| Formula | Symmetry | System | Functional | Result |
|---|---|---|---|---|
| Au4Zn5 | I4/mmm, no. 139 | gold-197 Mössbauer spectra | r²SCAN | electric quadrupole splitting at the gold nucleus -0.15 mm/s; Vzz(Au) -1.24 ×10²¹ V/m²; EFG asymmetry (Au) 0.93 |
| IrGa3 | Cmcm | 193Ir Mössbauer spectrum | r²SCAN | electric quadrupole splitting at the iridium nucleus 3.33 mm/s; Vzz(Ir) 20.4 ×10²¹ V/m²; EFG asymmetry (Ir) 0.59 |
| AuInTi2 | Pmmn, no. 59 | gold-197 Mössbauer spectra | r²SCAN | electric quadrupole splitting at the gold nucleus -0.98 mm/s; Vzz(Au) -8.35 ×10²¹ V/m²; EFG asymmetry (Au) 0.83 |
| Cl6GaIr | C2, no. 5 | iridium-193 Mössbauer spectra | r2SCAN+rVV10 | electric quadrupole splitting at the iridium nucleus 0.14 mm/s; Vzz(Ir) 0.85 ×10²¹ V/m²; EFG asymmetry (Ir) 0.52 |
| AlAuCl6K2 | C2, no. 5 | gold-197 Mössbauer spectra | r2SCAN+rVV10 | electric quadrupole splitting at the gold nucleus -4.49 mm/s; Vzz(Au) -42.3 ×10²¹ V/m²; EFG asymmetry (Au) 0.00 |
| CaIr2LaZn | Imm2, no. 44 | iridium-193 Mössbauer spectra | r²SCAN | electric quadrupole splitting at the iridium nucleus -5.85 mm/s; Vzz(Ir) -36.0 ×10²¹ V/m²; EFG asymmetry (Ir) 0.57 |
| AuPd5Si | P4/mmm, no. 123 | gold-197 Mössbauer spectra | r²SCAN | electric quadrupole splitting at the gold nucleus 0.36 mm/s; Vzz(Au) 3.36 ×10²¹ V/m²; EFG asymmetry (Au) 0.00 |
| Mg3Rh2Au | Cmmm | 197Au Mössbauer spectrum | r²SCAN | electric quadrupole splitting at the gold nucleus 2.97 mm/s; Vzz(Au) 28.0 ×10²¹ V/m²; EFG asymmetry (Au) 0.10 |
| AuNTa3 | Cmcm, no. 63 | gold-197 Mössbauer spectra | r²SCAN | electric quadrupole splitting at the gold nucleus 3.53 mm/s; Vzz(Au) 32.9 ×10²¹ V/m²; EFG asymmetry (Au) 0.28 |
| AuMgZn11 | C2/m, no. 12 | gold-197 Mössbauer spectra | r²SCAN | electric quadrupole splitting at the gold nucleus 0.84 mm/s; Vzz(Au) 7.71 ×10²¹ V/m²; EFG asymmetry (Au) 0.39 |
| AuF3 | P6_122, no. 178 | gold-197 Mössbauer spectra | r2SCAN+rVV10 | electric quadrupole splitting at the gold nucleus -3.64 mm/s; Vzz(Au) -34.3 ×10²¹ V/m²; EFG asymmetry (Au) 0.02 |
| AuNbZr2 | P4/mmm, no. 123 | gold-197 Mössbauer spectra | r²SCAN | electric quadrupole splitting at the gold nucleus -2.85 mm/s; Vzz(Au) -26.9 ×10²¹ V/m²; EFG asymmetry (Au) 0.00 |
| IrRhZr2 | Cmcm, no. 63 | iridium-193 Mössbauer spectra | r²SCAN | electric quadrupole splitting at the iridium nucleus 3.15 mm/s; Vzz(Ir) 19.6 ×10²¹ V/m²; EFG asymmetry (Ir) 0.53 |
| Zr5Ir2 | C2/c | 193Ir Mössbauer spectrum | r²SCAN | electric quadrupole splitting at the iridium nucleus 4.11 mm/s; Vzz(Ir) 24.1 ×10²¹ V/m²; EFG asymmetry (Ir) 0.82 |
| Au2In5Sr | Immm, no. 71 | gold-197 Mössbauer spectra | r²SCAN | electric quadrupole splitting at the gold nucleus -0.89 mm/s; Vzz(Au) -7.78 ×10²¹ V/m²; EFG asymmetry (Au) 0.73 |
| CoIrZr4 | I422, no. 97 | iridium-193 Mössbauer spectra | r²SCAN | electric quadrupole splitting at the iridium nucleus -2.67 mm/s; Vzz(Ir) -17.3 ×10²¹ V/m²; EFG asymmetry (Ir) 0.02 |